Calculations on the (110) face of Ga2S3 [Imm2, orthorhombic] (outermost layer S, subsurface Ga, from the bulk band edges) with DFT-r2SCAN yield an ionization energy of 6.31 eV. With DFT-r2SCAN, we obtain for the (10-10) face of Cr2AlC MAX phase [P63/mmc, hexagonal] (outermost layer Al (out of Cr2Al), subsurface 2 Cr (out of Cr2Al), 2 C, Cr2Al, Cr2Al and 2 C) a moment within spheres of topmost atoms (Cr) of 2.01 μB.